Simulation summary

| Crystal | Case | Functional | Remark | Electron energy E$_{max}$ at peak ionization cross section [eV] |
|---|---|---|---|---|
| gaseous i-C3F7CN | name: heptafluoroisobutyronitrile | binary-encounter-Bethe (BEB) theory on G0W0 levels//ωB97X-D3(BJ) | not checked against measurements | 114 |
| gaseous AsOF | name: fluorooxoarsenic | binary-encounter-Bethe (BEB) theory on G0W0 levels//ωB97X-D3(BJ) | not checked against measurements | 92 |
| gaseous GaO(OH) | name: hydroxooxogallium | binary-encounter-Bethe (BEB) theory on G0W0 levels//ωB97X-D3(BJ) | not checked against measurements | 92 |
| gaseous BOI | name: iodooxoboron | binary-encounter-Bethe (BEB) theory on G0W0 levels//ωB97X-D3(BJ) | not checked against measurements | 70 |
| gaseous Sb(NMe2)2 | name: bis(dimethylamido)antimony | binary-encounter-Bethe (BEB) theory on G0W0 levels//ωB97X-D3(BJ) | not checked against measurements | 68 |
| gaseous SbFCl2 | name: dichlorofluoroantimony | binary-encounter-Bethe (BEB) theory on G0W0 levels//ωB97X-D3(BJ) | not checked against measurements | 73 |
| gaseous BEtCl2 | name: dichloro(ethyl)borane | binary-encounter-Bethe (BEB) theory on G0W0 levels//ωB97X-D3(BJ) | not checked against measurements | 71 |
| gaseous Al(OH) | name: hydroxoaluminium | binary-encounter-Bethe (BEB) theory on G0W0 levels//ωB97X-D3(BJ) | not checked against measurements | 61 |
| gaseous Si(OMe)3(OCH2CF3) | name: trimethoxy(2,2,2-trifluoroethoxy)silane | binary-encounter-Bethe (BEB) theory on G0W0 levels//ωB97X-D3(BJ) | not checked against measurements | 92 |
| gaseous GeOBr | name: bromooxogermanium | binary-encounter-Bethe (BEB) theory on G0W0 levels//ωB97X-D3(BJ) | not checked against measurements | 69 |
| gaseous ClOF | name: fluorooxochlorine | binary-encounter-Bethe (BEB) theory on G0W0 levels//ωB97X-D3(BJ) | not checked against measurements | 97 |
| gaseous BaCl | name: barium monochloride | binary-encounter-Bethe (BEB) theory on G0W0 levels//ωB97X-D3(BJ) | not checked against measurements; too low, as an outer core shell is left out | 40 |
| gaseous InMe2(OCH2CF3) | name: dimethyl(2,2,2-trifluoroethoxo)indium | binary-encounter-Bethe (BEB) theory on G0W0 levels//ωB97X-D3(BJ) | not checked against measurements | 91 |
| gaseous InH2(NEtMe) | name: (ethylmethylamido)dihydridoindium | binary-encounter-Bethe (BEB) theory on G0W0 levels//ωB97X-D3(BJ) | not checked against measurements | 73 |
| gaseous GeMe3I | name: iodotrimethylgermane | binary-encounter-Bethe (BEB) theory on G0W0 levels//ωB97X-D3(BJ) | not checked against measurements | 62 |
| gaseous Ga(EtCp) | name: (ethylcyclopentadienyl)gallium | binary-encounter-Bethe (BEB) theory on G0W0 levels//ωB97X-D3(BJ) | not checked against measurements | 70 |
| gaseous SiHF2 | name: difluorosilyl radical | binary-encounter-Bethe (BEB) theory on G0W0 levels//ωB97X-D3(BJ) | not checked against measurements | 95 |
| gaseous Mg(NEtMe)2 | name: bis(ethylmethylamido)magnesium | binary-encounter-Bethe (BEB) theory on G0W0 levels//ωB97X-D3(BJ) | not checked against measurements | 70 |
| gaseous SbMe2(NHtBu) | name: (tert-butylamido)dimethylantimony | binary-encounter-Bethe (BEB) theory on G0W0 levels//ωB97X-D3(BJ) | not checked against measurements | 68 |
| gaseous TeMe(NiPr2) | name: (diisopropylamido)(methyl)tellurium | binary-encounter-Bethe (BEB) theory on G0W0 levels//ωB97X-D3(BJ) | not checked against measurements | 68 |
| gaseous BMe2(NiPr2) | name: (diisopropylamino)dimethylborane | binary-encounter-Bethe (BEB) theory on G0W0 levels//ωB97X-D3(BJ) | not checked against measurements | 72 |
| gaseous SiOFBr | name: bromofluorooxosilicon | binary-encounter-Bethe (BEB) theory on G0W0 levels//ωB97X-D3(BJ) | not checked against measurements | 82 |
| gaseous GeMe3(dmp) | name: (3-dimethylaminopropyl)trimethylgermane | binary-encounter-Bethe (BEB) theory on G0W0 levels//ωB97X-D3(BJ) | not checked against measurements | 70 |
| gaseous SnCl3(NEtMe) | name: trichloro(ethylmethylamido)tin | binary-encounter-Bethe (BEB) theory on G0W0 levels//ωB97X-D3(BJ) | not checked against measurements | 70 |